DFT results

compound & symmetry & system & functional & result \\
\hline
HgGeO3 & R-3c & - & HSE06 & median of the optical transition energies 10.29 eV \\
(0001) Ti$_4$Ir$_2$Co surface & R$\bar{3}$m, rhombohedral & 13.8 Å slab & BEEF-vdW & magnetic moment 0.15 μ_B/atom \\